When wurtzite-stannite Cu2ZnSiSe4 is calculated with DD-RSH-CAM with spin-orbit coupling, the calculated difference between the lowest direct and fundamental band gaps (E_dir − E_g) in DD-RSH-CAM is 0.00 eV.

We ran G₀W₀@r2SCAN, before the exciton on KHSeO3 in P-1 and found that its calculated fundamental gap from G0W0 without electron–hole interaction is 7.35 eV.

We ran r2SCAN on CaHg(SeO3)2 in P2_1/c and found that its density is 5.14 g/cm^3, its E_compound − E_competing phases is 7 meV/atom and its cohesion energy is 3.82 eV per atom.

We ran r2SCAN+U fit to orders on LiFeO2 in I-42d (transition: Néel) and found that its Weiss temperature θ from a fit to spin-configuration energies is -1158 K, its spin-wave bandwidth (total-energy mapping method) is 115 meV and its spin-wave velocity v_sw from exchange constants fitted to different magnetic orders is 38.6 km/s.